Simulation summary

single Cr atom on freestanding 1H-MoSe2 monolayer with one Se vacancy in the top Se layer, where it lands from above, in a periodic sheet of 80 atoms | r²SCAN+rVV10 | HOMO energy referenced to vacuum at the atom-bearing face: -5.06 eV | lowest unoccupied molecular orbital (LUMO) energy with respect to the vacuum on the atom's side of the sheet: -4.50 eV
Cu adatom on free-standing single-layer 1H-MoS2 under 4% biaxial tensile strain, with one S vacancy in the top face and one in the bottom face as close as possible, where it lands, in a periodic sheet of 79 atoms | r²SCAN+rVV10 | HOMO energy referenced to vacuum at the atom-bearing face: -5.53 eV | lowest unoccupied molecular orbital (LUMO) energy with respect to the vacuum on the atom's side of the sheet: -5.05 eV